First-principles data

## (Bi, Ta) co-doped rutile TiO2 with 1 Bi and 1 Ta on Ti sites in 16 formula units, relaxed to zero stress, lowest-energy configuration sampled, SG P1
r²SCAN+rVV10 results
remark: not checked against measurements; the rutile cell can't hold a distortion that may lower it
calculated band gap: 1.50 eV

## wurtzite GaN with 12.5% Sr and 12.5% Hf on the cation sublattice, no applied stress, one SQS realization with cell contents Ga36Sr6Hf6N48
HSE06 on r²SCAN+rVV10 geometries results
remark: this method missed its lab check
calculated band gap (counting any defect levels): 1.97 eV